First-principles data

With PET-OMat-S (machine-learned potential), we obtain for TiMnSb [P4/nmm, No. 129] a VRH shear modulus G of 53.90 GPa, a Young's modulus (Voigt–Reuss–Hill average) of 137.7 GPa, an elastic stiffness constant C11 of 185.4 GPa, an elastic stiffness constant C12 of 76.12 GPa, an elastic stiffness constant C13 of 54.83 GPa and an elastic stiffness constant C33 of 184.6 GPa.